Formula & Symmetry & Functional & Modulus of rigidity (G) [GPa] & E-modulus [GPa] \\
\hline
GaCdPS & R3m, no. 160 & r²SCAN+rVV10 & 34 & 88 \\
MoTbSi & Pmmn, no. 59 & PBEsol & 57 & 148 \\
K15CuSi16O16N16 & P1 & r2SCAN & 50 & 129 \\
Cr$_5$Si$_3$ & I4/mcm, no. 140 & r2SCAN & 124 & 287 \\
Al2VTe4 & R-3m & r²SCAN+rVV10 & 18 & 44 \\
monoclinic ScOF & P21/c & r2SCAN & 69 & 181 \\
VAl$_3$O$_6$ & C2/c, no. 15 & r²SCAN+U & 92 & 239 \\
BeMnMoNb$_3$Si$_2$ & C2/m, no. 12 & r2SCAN & 103 & 262 \\
Al$_2$Si$_2$O$_7$ & P2$_1$/c, no. 14 & r2SCAN & 122 & 300 \\
PdMg$_4$LiF$_{12}$ & P2$_1$2$_1$2, no. 18 & PBEsol & 37 & 95 \\
NbTh$_2$LaO$_8$ & I-42m, no. 121 & r2SCAN & 45 & 122 \\
SnLi$_2$GeS$_4$ & Cm, no. 8 & r2SCAN & 17 & 44 \\
InHgS$_2$ & R-3m, no. 166 & r2SCAN & 24 & 65 \\
CuAt & F-43m, no. 216 & r²SCAN+rVV10 & 13 & 35 \\
Sr4TiGeV2O12 & P4/mmm & r²SCAN+U & 116 & 287 \\
MoTa$_7$N$_8$ & P-6m2, no. 187 & r2SCAN & 253 & 615 \\
La$_3$SiTe$_2$ & C2/c, no. 15 & r²SCAN+rVV10 & 34 & 85 \\
CsBaSr2Ge4 & Pmmn & r2SCAN & 18 & 44 \\
PtCuSi2 & P21/m & r2SCAN & 65 & 170 \\
Al$_2$HgLi$_2$S$_5$ & C2, no. 5 & r2SCAN & 22 & 58 \\
Lu2O2Te & Pmmn & PBEsol & 31 & 84 \\
SnCdS$_2$ & R-3m, no. 166 & r²SCAN+rVV10 & 29 & 77 \\
Ta$_2$HfN$_2$ & R-3m, no. 166 & r2SCAN & 91 & 247 \\
CsPtIr2Te6 & P-31m & r²SCAN+rVV10 & 9 & 24 \\